Computed values

rev-vdW-DF2 predicts that the band of the torsion of OH bonded to Si (mixed with the Mo-C stretch of C bonded to Mo and O; one mode per cell) at the reacting site after the step Mo(CO)6 → Mo(CO)5* + CO on (101)-oriented alpha-cristobalite SiO₂ with 4.9 Q3 Si-OH surface sites per nm² (cell area 1.6 nm²) (remark: such values missed their lab check in r2SCAN+rVV10; the product may have lower forms; less sure, as it couples to atoms that were held) has a harmonic wavenumber of 451 cm-1.